{"formula": "a free-standing (001) film of 6 cation layers cut from polar orthorhombic (Pca21) Hf0.5Zr0.5O2", "case": "polar axis c, Hf and Zr in alternate planes, 1×2 cell, with 2 × (OH⁻ added on the positive face and H⁺ added on the negative face), doped with 1 Ge for Hf per 53 Å² cell, dopants in the outermost cation layer at the polarization's negative face", "xc": "one-shot HSE06 on r2SCAN+rVV10 orbitals and geometries", "remark": "the same calculation in r2SCAN+rVV10 missed its lab check; includes a lasting rearrangement of the host", "segregation energy from the film's middle (negative if favorable) [eV per Ge]": -1.578}
{"formula": "free-standing (101) slab of tetragonal (P42/nmc) ZrO2 with 6 cation layers", "case": "indexed on a 3.6 × 3.6 × 5.2 Å cell, bare, doped with 1 Ge for Zr per 45 Å² cell, dopants in the second cation layer", "xc": "PBEsol on r2SCAN+rVV10 geometries", "remark": "the same calculation in r2SCAN+rVV10 missed its lab check", "segregation energy from the film's middle (negative if favorable) [eV per Ge]": -0.048}